Simulation summary

r2SCAN run on amorphous InGaZnO4 of low density (4.75 g/cm³), O atom (bonded to 2 In and 1 Ga; 3.94 Å from the defect) at an O vacancy holding one H (charge +1; as H on metal; the missing O was bonded to 3 In; nearest metals In at 2.2 Å, In at 2.2 Å, In at 3.0 Å, Zn at 3.2 Å and In at 3.7 Å) (remark: such values missed their lab check; a learned potential made the glass) finished: quadrupole coupling C_Q of ¹⁷O = 4.28 MHz, field-gradient asymmetry η = 0.27